## amorphous form of InGaZnO$_4$, In atom (bonded to 6 O; 3.63 Å from the defect) at an O vacancy (charge 0; the missing O was bonded to 3 In and 1 Zn; nearest metals In at 1.3 Å, In at 2.1 Å, Zn at 2.2 Å, In at 2.9 Å and Ga at 3.0 Å)
HSE06 on r2SCAN geometries results
remark: such values missed their lab check, which had only other elements; a learned potential made the glass
¹¹⁵In C_Q: 167 MHz